Calculated properties

## Pb2B2O5 (P1, #1)
DFT-r2SCAN results
stiffness matrix element C45: -7.3 GPa
stiffness matrix element C46: 12.5 GPa
stiffness matrix element C56: 1.3 GPa

## Zr6RuPt (I4/mmm)
DFT-r2SCAN results
stiffness matrix element C11: 184 GPa
stiffness matrix element C12: 105 GPa
stiffness matrix element C13: 93.8 GPa
stiffness matrix element C33: 150 GPa
stiffness matrix element C44: 63.9 GPa
stiffness matrix element C66: 30.4 GPa

## Mo5Sb4 (molybdenum antimonide) (I4/m, #87)
DFT-r2SCAN results
stiffness matrix element C16: 21.8 GPa

## Zr6As2S (C2/m)
DFT-r2SCAN results
stiffness matrix element C11: 140 GPa
stiffness matrix element C12: 119 GPa
stiffness matrix element C13: 94.4 GPa
stiffness matrix element C22: 201 GPa
stiffness matrix element C23: 90.0 GPa
stiffness matrix element C33: 225 GPa